Q: What does r2SCAN with the gap of HSE06, with independent particles give for 24R-SiC?
A: The extinction coefficient k of the film at 532 nm is 0.00 and the optical constant n of the film at a wavelength of 532 nm is 2.58.

Task: estimate the DFT (r2SCAN) result for Ti2Sr2O5 (P4_2/mmc).
Answer: D_calc 4.87 g/cm3, energy relative to competing phases 36 meV/atom, E_coh per atom 6.22 eV/atom and DOS(E_F) 0.27 per eV per atom

Task: estimate the DFT (r2SCAN) result for BiRbO3 (Fd-3m).
Answer: magnetic moment 0.0 μB per atom

Q: What does DFT (r2SCAN) give for BaRbSb (Pnma)?
A: The shear modulus is 8 GPa and the Young's modulus is 21 GPa.

Task: estimate the r2SCAN+rVV10 result for NH4Na2Tl3Be2InAlF14 (P1).
Answer: D_calc 5.24 g/cm3

Task: estimate the an independent-particle absorption spectrum (r2SCAN+rVV10, shifted to HSE06's gap) result for Zn5O8H8Br6 (P-1).
Answer: theoretical blueshift of the optical absorption onset from the electronic band gap 0.09 eV, Δn(589 nm) 2.245 and index of refraction at 589 nm 2.70

Q: What does DFT (r2SCAN) give for the (100) facet of Mg23Sr6Li (Fm-3m)?
A: The surface energy γ is 0.6 J/m^2.

Task: estimate the HSE06+D3 result for NOF3 (Pnma).
Answer: volume 16 Å^3/atom

Q: What does r2SCAN+U give for FeTi2SbO8 (C2/m)?
A: The E_f is -2.5 eV/atom.

Task: estimate the DFT (LDA) result for Lu4NiN3 (P4mm).
Answer: bulk modulus K 165 GPa

Q: What does DFT (r2SCAN) give for PtLaCa (P4/mmm)?
A: The E_f is -0.9 eV/atom.

Task: estimate the r2SCAN's bands fitted to HSE06's (with spin-orbit coupling) result for AgCu2TaTe4 (P-42m) (temperature: 600, bands: hse06, carriers: electrons, doping: 19).
Answer: bandgap of the input band structure (HSE06 with SOC) 1.59 eV

Task: estimate the strained cells' stresses (r2SCAN+rVV10) result for ScTlSe2 (R-3m) (temperature: 300, bands: hse06, carriers: electrons, doping: 19).
Answer: longitudinal elastic modulus (AMSET input) 90 GPa

Q: What does r2SCAN+rVV10 with independent particles and HSE06's gap give for Ga3CsSe5 (P2_1/c)?
A: The Abbe number is 12.9.

Task: estimate the hybrid DFT (HSE06) result for InOsRuTa (F-43m).
Answer: theoretical band gap E_g 0.3 eV

Task: estimate the DFT (r2SCAN) result for Ag3CsS2 (P-3m1) (temperature: 300).
Answer: highest principal lattice thermal conductivity (LTC) at 300 K from an r2SCAN phonon BTE calculation 0.93 W/(m·K), isotopically pure average lattice thermal conductivity at 300 K (r2SCAN, BTE) 0.74 W/(m·K), four-phonon scattering rate of heat-carrying phonons normalized to their total rate at 300 K (Boltzmann equation, r2SCAN functional) 20.4 %, phonon mean free path at which the normalized cumulative κ_L reaches 0.5 (BTE with r2SCAN, T = 300 K) 6.1 nm, κ_L along a at 300 K (BTE, r2SCAN) 0.93 W/(m·K) and κ_lat,b (300 K, BTE, r2SCAN) 0.93 W/(m·K)